{"formula": "BaPdCd", "sg": "P4/nmm", "case": "(001) surface", "xc": "PBEsol", "surface formation energy [J m-2]": 0.30}